Simulation summary

* interstitially dissolved O at the 61.9° Σ17 asymmetric boundary between (1 -5 5) and (-7 -1 1) grain faces in bcc Mo, position 38 in the MLIP stability order of 60 sites (most stable = 1), coverage of 0.71 solute atoms per nm²: PBEsol (remark: not checked against measurements; may depend on the cell's size) solute segregation energy with respect to the most stable solute site in bulk Mo (negative for attraction) -0.75 eV
* SiCl2I* dissociation into SiClI* and Cl* on the Si-terminated C49-TiSi2(021) surface (a < c < b): rev-vdW-DF2 (remark: not checked against measurements; the surface itself rearranges; a bond is so stretched that an adsorbate may be little more than its pieces) Δ_rE for separately adsorbed species -0.59 eV
* gaseous Si(CF3)Cl2, name: dichloro(trifluoromethyl)silicon: B2GP-PLYP-D3(BJ)//ωB97X-D3(BJ) (remark: not checked against measurements) IE_v 9.40 eV, adiabatic ionization energy (AIE) 8.22 eV, EA_vert 2.04 eV, vertical detachment energy of the anion 3.77 eV
* CoCl2(TMEDA)/Si3H8 thermal ALD process for CoSi on CoSi(100) with mixed Co/Si termination, doses: 10 Pa for 2 s then 100 Pa for 10 s, with 5 s purges, tmeda: tetramethylethylenediamine: a mean-field microkinetic model on RPBE//rev-vdW-DF2 (worse than guessing on published processes) (remark: this model missed its lab check; growth from the precursor alone may be false; the precursor already loosens a ligand as it lands; the model has no sink for the precursor's carbon, so any that stays limits growth; some by-products' volatility is assumed; self-limited growth, off the film's composition; the amount may depend on the film's assumed reach) net Co loading per cycle at T = 200 °C 12 atoms/nm², net Si loading per cycle at T = 200 °C 25 atoms/nm², net Co loading per cycle at T = 300 °C 12 atoms/nm², net Si loading per cycle at T = 300 °C 23 atoms/nm², net Co loading per cycle at T = 400 °C 16 atoms/nm², net Si loading per cycle at T = 400 °C 31 atoms/nm²
* subsurface interstitial C under the Ru/Si-terminated CsCl-type RuSi(110) surface, 1.4 C atoms/nm², most stable site up to 2.15 Å deep: RPBE on rescaled rev-vdW-DF2 geometries (remark: the same calculation in rev-vdW-DF2 missed its lab check on pure metals) E_abs(C) relative to gas-phase CH4 minus 2 H2 (negative = energetically favorable) 3.62 eV, energy difference ΔE with respect to C at the surface adsorption site 0.93 eV
* the reaction RhCp(CO)2(g) + 23/6 O3(g) → Rh(s) + 2/3 CpH(g) + 5/3 CO2(g) + 2 CO(g) + 23/6 O2(g) + 1/2 H2O(g): ωB97M(2) with measured sublimation enthalpies (remark: the same calculation in ωB97M-V missed its lab check) ΔH_r at 298 K -14.46 eV
* hydroxylated monoclinic ZrO2(-111), with 4.5 bridging OH per nm², surface Zr atom (bonded to 6 O, and to Cl of the adsorbate; 1.6 Å below the adsorbate-free surface's top heavy atom; one of 2 alike) beside reacted Si(nPr)Cl3 (split into C3H7Cl2Si (on O and Zr) and Cl (on Zr)), coverage 0.75 per nm²: r²SCAN on r²SCAN+rVV10 geometries (remark: other products may be lower) ground-state q_Bader(Zr) 2.62 e, net Bader charge of the core-ionized zirconium atom, core-hole charge included 2.67 e, initial-state Zr 3d5/2 CLS range over like atoms (max − min) 0.33 eV
* clean silicon (001) surface with a 2×1 reconstruction, reaction BH3(g) → BH2* + H* (dissociative adsorption) at the two atoms of one dimer (bare Ge and bare Ge), surface cell area 2.36 nm²: transition-state theory on RPBE//r²SCAN+rVV10 (remark: r2SCAN+rVV10 missed its lab check on barriers) log k (base 10, s⁻¹) referenced to the adsorbed state, T = 400 °C 12.1
* Cu substituting for one Si atom at a depth of 0.3 Å in Ni/Si-terminated NiSi(111), b < a < c setting: RPBE on rescaled rev-vdW-DF2 geometries (remark: the same calculation in rev-vdW-DF2 missed its lab check on pure metals) substitutional formation energy E_form (Cu supplied by solid copper, Si removed to solid silicon) 0.93 eV, energy of segregation from the corresponding site 4.9 Å deep to this site (negative if favorable) -0.20 eV
* Au2Y in I4/mmm, at the r2SCAN equilibrium geometry: PBEsol Sharvin conductance per unit area through the (001) plane 0.489 ×10¹⁵ S/m², Sharvin conductance per unit area through the (100) plane 0.446 ×10¹⁵ S/m², Sharvin conductance per unit area through the (110) plane 0.459 ×10¹⁵ S/m², Sharvin conductance per unit area through the (101) plane 0.463 ×10¹⁵ S/m², Sharvin conductance per unit area through the (111) plane 0.464 ×10¹⁵ S/m²
* InGaZnO4 (amorphous), O atom (bonded to 1 In, 1 Ga and 1 Zn; 2.82 Å from the defect) at an O vacancy holding one H (charge -1; as H on metal; the missing O was bonded to 1 Ga and 2 Zn; nearest metals Ga at 1.7 Å, Zn at 1.9 Å, Zn at 2.1 Å, Ga at 3.2 Å and Ga at 3.6 Å): HSE06 on r²SCAN geometries (remark: such values missed their lab check; a learned potential made the glass; it may ionize in a larger cell; metals trap two of the electrons, and in HSE06 such forms are almost never as stable as charge +1) ¹⁷O quadrupole coupling constant (C_Q) 5.40 MHz
* Si(001)–SiO2 interface model 2, Si atom (bonded to 1 F at 1.61 Å and 3 Si at 2.31 to 2.42 Å; bonded to the added F; 1.5 Å into the Si from the interface) at an O vacancy with added 2 F (charge 0; 0.4 Å into the amorphous SiO2 from the interface) in a stack: HSE06 ΔSCF (remark: atoms' shifts narrowly missed their lab check; one small model of the interface; the frozen core made Si's shifts 12% too large in test molecules) silicon 2p core-electron binding energy relative to its average inside the Si with the defect absent 1.13 eV